Computed values

| Crystal | Space group | Method | net magnetization [Bohr magnetons per atom] |
|---|---|---|---|
| AlO(OH) | P21/m | r²SCAN+rVV10 | 0.00 |
| KMnSe2 | I-4m2 | r²SCAN | 1.00 |